BaSr$_3$Bi$_2$O (#71) | r2SCAN+rVV10 (remark: doubtful: the cell and its end members may not have kept one structure) | alloy formation enthalpy from the I4/mmm parent compounds Ba$_4$Bi$_2$O and Sr$_4$Bi$_2$O 57.28 meV per atom
InBNP (#156) | MS1 | V/N 13.9 Å^3/atom
ScPb$_2$TaO$_6$ (#38) | HSE | theoretical E$_g$^dir 3.951 eV
InAl$_3$P$_3$Sb (#25), +1.5% (001) biaxial strain | r2SCAN+rVV10 | strain energy E$_s$ 3.575 meV per atom | average in-plane stress (tensile positive) 1.606 GPa